crystal; space group; case; theory; result
tetragonal Au5GeSb; P4/mmm; -; vdW-DF2; density of states within about 0.2 eV of the Fermi level 0.282 states/eV per atom
tetragonal InCu5Sb; P4/mmm; -; HSE06; density of states within about 0.2 eV of the Fermi level 0.200 states/eV per atom
hexagonal CuAuCa2P2; P-6m2; +0.5% (10-10) biaxial strain; v2-sregTM; density of states within about 0.2 eV of the Fermi level 0.211 states/eV per atom
tetragonal AuCoBa2N; P4/mmm; 1.5 GPa; r²SCAN+rVV10; density of states within about 0.2 eV of the Fermi level 0.426 states/eV per atom
cubic Ga2Mg6N; Fm-3m; -; r²SCAN; density of states within about 0.2 eV of the Fermi level 0.407 states/eV per atom
orthorhombic NbHf3N4; Pmmm; -; r²SCAN; density of states within about 0.2 eV of the Fermi level 0.314 states/eV per atom
Ga3AlN2P2; R3m; -; HSE06; density of states within about 0.2 eV of the Fermi level 0.033 states/eV per atom
rhombohedral W5Nb2; R-3m; +1% (0001) biaxial strain; r²SCAN; "density of states within about 0.2 eV of the Fermi level 0.369 states/eV per atom; energy relative to the unstrained cell 4.141 meV/atom; mean in-plane stress, positive in tension 4.219 GPa"
hexagonal AuTi4C2S; P-6m2; -; PBEsol; "density of states within about 0.2 eV of the Fermi level 0.588 states/eV per atom; shear modulus (Hill average) 82.50 GPa; Young's modulus (Hill average) 215.1 GPa; elastic constant C11 309.2 GPa; elastic constant C12 118.8 GPa; elastic constant C13 113.3 GPa"
monoclinic In2Te; C2/m; -1.5% (001) biaxial strain; r²SCAN; density of states within about 0.2 eV of the Fermi level 0.321 states/eV per atom
orthorhombic NbTaP2; Pmm2; -; HSE06; "density of states within about 0.2 eV of the Fermi level 0.068 states/eV per atom; shear modulus (Hill average) 126.4 GPa; Young's modulus (Hill average) 317.4 GPa; Poisson's ratio (Hill average) 0.255; longitudinal speed of sound in a polycrystal 6.566 km/s; transverse speed of sound in a polycrystal 3.764 km/s"
orthorhombic Rh5Ti; Cmmm; uniaxial strain ∥ [001]: +1%; PBEsol; "density of states within about 0.2 eV of the Fermi level 1.077 states/eV per atom; energy relative to the unstrained cell 1.177 meV/atom; uniaxial stress, positive in tension 2.733 GPa"
hexagonal ZnRuZr; P-62m; -; HSE12; density of states within about 0.2 eV of the Fermi level 0.548 states/eV per atom
LuCoPO; P4/nmm; -; LDA (VWN); "density of states within about 0.2 eV of the Fermi level 0.440 states/eV per atom; spin polarisation near the Fermi level -0.53 %; largest spin moment on one atom 0.294 μB"
Zr2GaN; R-3m; on the lattice of Ti2GaN; r²SCAN+D3(BJ)-ATM; "density of states within about 0.2 eV of the Fermi level 0.264 states/eV per atom; mean Fermi velocity 6.173 10⁵ m/s"
hexagonal Al3Pd2Sc3Si; P-62m; -; TM; density of states within about 0.2 eV of the Fermi level 0.418 states/eV per atom
cubic AlNiGe; F-43m; 4 GPa; PBEsol; "density of states within about 0.2 eV of the Fermi level 0.331 states/eV per atom; mean Fermi velocity 9.137 10⁵ m/s"
orthorhombic RuW4Ta3; Pmm2; -; r²SCAN+rVV10; density of states within about 0.2 eV of the Fermi level 0.674 states/eV per atom
hexagonal InAg2Au3; P-6m2; -; rev-vdW-DF2; density of states within about 0.2 eV of the Fermi level 0.285 states/eV per atom
cubic BiTaCs2O6; Fm-3m; -; LAK; density of states within about 0.2 eV of the Fermi level 0.312 states/eV per atom
tetragonal ZnAgCaSi2; I-4m2; -; HSE06; density of states within about 0.2 eV of the Fermi level 0.152 states/eV per atom
tetragonal Ta2HfN; P4/nmm; -; r²SCAN; density of states within about 0.2 eV of the Fermi level 0.613 states/eV per atom
CaPt6B2; P6/mmm; -; mBEEF; density of states within about 0.2 eV of the Fermi level 0.279 states/eV per atom
tetragonal NiCoZrSi2; I-4m2; -; r²SCAN+SOC; "density of states within about 0.2 eV of the Fermi level 0.393 states/eV per atom; largest spin moment on one atom 0.971 μB; largest orbital moment on one atom, in size 0.037 μB"